Computed values

an individual Cu adatom on W(110) at +3% (tensile) in-plane biaxial strain was studied in PBEsol (remark: not checked against measurements), where its lowest hopping diffusion barrier equals 0.357 eV.
Within PBEsol, a single Mo adatom on Cu(100) with a quarter monolayer of S (remark: not checked against measurements; the adatom is metastable, as it's lower once it enters or rearranges the surface; functionals disagree on its spin; the added element's arrangement is assumed) is found to have a lowest hopping diffusion barrier of 0.863 eV.
an isolated Rh adatom on Rh(111) with in-surface Ni at a concentration of 1/4 ML was studied in r2SCAN+rVV10 (remark: not checked against measurements; functionals disagree on its spin; the added element's arrangement is assumed), where its lowest hopping diffusion barrier equals 0.267 eV.
a single Mo adatom on one layer of pseudomorphic W on Ta(110) was studied in r2SCAN+rVV10 (remark: not checked against measurements; the added element's arrangement is assumed), where its lowest hopping diffusion barrier equals 0.950 eV.